crystal  symmetry  system  theory  remark  result  experiment
Ti3O13P3  P21/m  -  HSE06  -  calculated E_g 1.8 eV  -
In5Ir2  C2/c  -  r2SCAN  -  magnetization M 0.0 μB per atom  -
4H-SiC  -  -  r2SCAN  -  bulk modulus B 228 GPa  bulk modulus = 220 GPa (4H, 300 K, adiabatic, from measured elastic constants)
Ti3HfCN3  R3m  -  r2SCAN  -  ΔE_f -1.7 eV per atom  -
Y15LuGe16O56  R-3m  -  r2SCAN  -  crystallographic density D_x 6.09 g/cc; energy relative to the most stable decomposition products 0 meV per atom; E_coh 6.12 eV per atom  -
BaBi2O4  C2/m  -  r2SCAN  -  electronic contribution to the dielectric constant from r2SCAN 4.00  -
CuTb4S3  Cmmm  -  r2SCAN  -  atomic volume 22 A^3/atom  -
In2CuAsTe2  Cc  -  r2SCAN  no self-trapped carrier was found  E_ST(h⁺) 0.00 eV  -
AuPO4  C2/c  -  r2SCAN  -  crystallographic density D_x 5.71 g/cc; energy relative to the most stable decomposition products -119 meV per atom; E_coh 4.43 eV per atom  -
C4S2F12  P21/c  -  DD-RSH-CAM  -  calculated lowest direct band-to-band transition energy minus band gap in DD-RSH-CAM 0.00 eV  -
Ga3Co2  P-3m1  -  r2SCAN  -  average energy of a set of vacancies 0.60 eV  -
CaLaCrMoO6  Pc  -  HSE06  -  calculated E_g^dir 1.57 eV  -
cubic Zr2C  -  -  r2SCAN  -  ΔE_f -0.7 eV per atom  -
ReLi5N4  Pmmn  -  r2SCAN  -  ΔE_f -0.8 eV per atom  -
Mo2TaO6  P42nm  -  r²SCAN+U  -  ΔE_f -2.5 eV per atom  -
GaPt8  I4/mmm  -  r2SCAN  -  atomic volume 15 A^3/atom  -
Sn2Ni4Ca  I4/mcm  (101) face, NSP calculation  r2SCAN  -  vacuum work function 4.0 eV  -
Mn3Fe9Rh  P1  (12-2) surface  r2SCAN  -  surface energy σ 2.1 J m-2  -
wurtzite InN  -  -  r2SCAN  -  ΔE_f -0.1 eV per atom  formation enthalpy = -4.8 kcal/mol (298 K)
GeS2  P21/c  -  r²SCAN+rVV10  -  bulk modulus B 17 GPa  GeS2 (amorphous): bulk modulus = 13.5 GPa
Mo2Zn3O9  P21/m  -  r2SCAN  -  magnetization M 0.0 μB per atom  -
WNa3KO5  C2/m  -  r2SCAN  -  magnetization M 0.0 μB per atom  -
beta-Nb2C  P-31m  dilute Te solute  r2SCAN  -  ΔH_sol(Te) 4.27 eV; Te dissolution enthalpy under solute-saturated conditions 5.13 eV; volume change per Te solute atom 26.7 Å³  -
Pb4(CO3)Cl6·H2O  P21/m  (001) face  HSE06, with the vacuum from r²SCAN+rVV10  -  electron affinity χ of the lowest-energy surface calculated with HSE06 3.00 eV  -
Zn2Mg3Ac  P6/mmm  -  r2SCAN  -  crystallographic density D_x 5.05 g/cc; energy relative to the most stable decomposition products 13 meV per atom; E_coh 2.13 eV per atom; Fermi-level density of states 0.43 per eV per atom  -
W2Ba3O9  R-3c  -  the study of doping limits (r²SCAN, against HSE06's band edges)  -  CBM energy minus n-type Fermi-level pinning energy 0.41 eV; p-type doping limit above the VBM 1.21 eV  -
ordered Mg0.75Hg0.25Te  I-42m  -  HSE06  -  calculated E_g 2.3 eV  -
CdH2F4  Fddd  -  r²SCAN+rVV10  -  shear modulus μ 22 GPa; tensile modulus 60 GPa  -
CdAsP  Pna21  -  r2SCAN  -  calculated E_g 1.5 eV  -
Al7SbSi16O48  P1  (010) face  r²SCAN+rVV10  -  surface energy σ 0.1 J m-2  -
Cu2AlBS4  I-4  -  HSE06  -  calculated E_g^dir 3.02 eV; crystallographic density D_x 3.72 g/cc; energy relative to the most stable decomposition products 12 meV per atom  -
ErPd2Ge  Pnma  -  r2SCAN  -  atomic volume 18 A^3/atom  -